Crystal, Space group, Functional, Result
K3Rh3Te5Se, Cm, HSE06, cell volume per atom 27.1 Å^3/atom
ErInCu4, F-43m, HSE06, calculated band gap 0.00 eV
rhombohedral RbVCl6, R-3, PBEsol, frequency of the lowest Γ-point optical mode (negative values denote imaginary frequencies) 43.91 cm^-1
monoclinic CaHOAt, C2/m, r²SCAN+D3(BJ), formation energy -2.03 eV atom⁻¹